## Ru2Al3 in I4/mmm, vacancy-mediated Mn diffusion, on Ru's site, paired with a vacancy of Ru, rich limits set by the pure elements or spontaneous vacancies, ignoring other compounds
PBEsol on r2SCAN geometries results
remark: the same calculation in r2SCAN missed its lab check; an upper bound; diffusion in real samples may be far faster
activation energy of diffusion with equilibrium vacancies, Ru-rich: 5.61 eV
activation energy of diffusion with equilibrium vacancies, Al-rich: 3.94 eV

## Ti in P6_3/mmc, vacancy-mediated Ir diffusion, on Ti's site, paired with a vacancy of Ti
optB86b-vdW on r2SCAN geometries results
remark: the same calculation in r2SCAN missed its lab check on differences between solutes; a lower path may be missing
activation energy of diffusion with equilibrium vacancies: 2.78 eV
Q at fixed vacancy concentration: 0.60 eV